DFT results

GaSb, point defect Zr_Ga by r2SCAN+rVV10 with HSE06 band edges (remark: an unsure finite-size correction; this method missed its lab check on levels) -> zero-phonon line energy E_ZPL for capture of an electron by the defect with charge +1 0.49 eV, Franck–Condon relaxation energy on electron trapping by the +1 charge state 0.06 eV, emission FWHM at 300 K for electron capture in charge state +1 0.13 eV